Calculations on Al–vacancy pair on the Sc sublattice in ScAl (space group Pm-3m, no. 221) with DFT-r2SCAN (remark: not checked against measurements) yield a binding energy of the complex (Sc vacancy and Al on Sc's site, > 0 is attractive) of 0.25 eV.

Calculations on Nb on Hf's site beside a vacancy of S in free-standing monolayer 1T-HfS2 with DFT-HSE06 (remark: depends on the cell's size; not checked against measurements) yield a binding energy of the complex (neutral pair from neutral constituents, > 0 is attractive) of 1.00 eV.

With DFT-PBEsol, we obtain for Si on Rh's site paired with one Rh vacancy in Rh2Si (space group Pnma) (remark: not checked against measurements) a binding energy of the complex (Rh vacancy and Si on Rh's site, > 0 is attractive) of 0.22 eV.

With r²SCAN+rVV10, we obtain for Sb on Sn's site beside a vacancy of S in free-standing monolayer 1T-SnS2 (remark: not checked against measurements) a binding energy of the complex (neutral pair from neutral constituents, > 0 is attractive) of 0.80 eV.

Calculations on Al–vacancy pair on the Ca sublattice in Al4Ca (space group I4/mmm, no. 139) with DFT-r2SCAN (remark: not checked against measurements) yield a binding energy of the complex (Ca vacancy and Al on Ca's site, > 0 is attractive) of -0.01 eV.

With r²SCAN+rVV10, we obtain for C on S's site beside a vacancy of S across the layer in free-standing monolayer 2H-MoS2 (remark: not checked against measurements) a binding energy of the complex (neutral pair from neutral constituents, > 0 is attractive) of 1.29 eV.

Calculations on Li–Al vacancy pair in LiAl (space group Fd-3m, no. 227) with DFT-r2SCAN (remark: not checked against measurements; its lowest form is 2 × Li vacancy plus Li on Al's site) yield a binding energy of the complex (2 × Li vacancy and Li on Al's site, > 0 is attractive) of -0.34 eV.

With DFT-r2SCAN, we obtain for Al–vacancy pair on the Ca sublattice in Al2Ca (space group Fd-3m, no. 227) (remark: not checked against measurements) a binding energy of the complex (Ca vacancy and Al on Ca's site, > 0 is attractive) of 0.02 eV.

Calculations on Fe on W's site beside an adatom of H in free-standing monolayer 2H-WS2 with rev-vdW-DF2 (remark: not checked against measurements) yield a binding energy of the complex (neutral pair from neutral constituents, > 0 is attractive) of 1.92 eV.

With RPBE, we obtain for Si–vacancy pair on the Nb sublattice in NbSi2 (space group P6_222, no. 180) (remark: not checked against measurements) a binding energy of the complex (Nb vacancy and Si on Nb's site, > 0 is attractive) of 0.33 eV.

Calculations on two adjacent Se vacancies on the same face of suspended single-layer 1T-HfSe2 with DFT-HSE06 (remark: depends on the cell's size; not checked against measurements) yield a binding energy of the complex (neutral pair from neutral constituents, > 0 is attractive) of -0.28 eV.

Calculations on a vacancy of Te beside a vacancy of Te in the same plane in free-standing monolayer GaTe with r²SCAN+rVV10 (remark: depends on the cell's size; not checked against measurements) yield a binding energy of the complex (neutral pair from neutral constituents, > 0 is attractive) of 0.46 eV.

With r²SCAN+rVV10, we obtain for Si_B–V_N complex in free-standing monolayer h-BN (remark: not checked against measurements) a binding energy of the complex (neutral pair from neutral constituents, > 0 is attractive) of 3.41 eV.

With RPBE, we obtain for an Al vacancy (V_Al) in OsAl (space group Pm-3m, no. 221) (remark: not checked against measurements; its lowest form is Os vacancy plus Os on Al's site; uses lower magnetic states in which it wasn't relaxed) a binding energy of the complex (Os vacancy and Os on Al's site, > 0 is attractive) of 0.42 eV.

Calculations on Cu–vacancy pair on the Al sublattice in CuAl2 (space group I4/mcm, no. 140) with DFT-PBEsol (remark: not checked against measurements) yield a binding energy of the complex (Al vacancy and Cu on Al's site, > 0 is attractive) of 0.04 eV.

With DFT-PBEsol, we obtain for Si–vacancy pair on the Rh sublattice in RhSi (space group P2_13, no. 198) (remark: not checked against measurements) a binding energy of the complex (Rh vacancy and Si on Rh's site, > 0 is attractive) of -0.05 eV.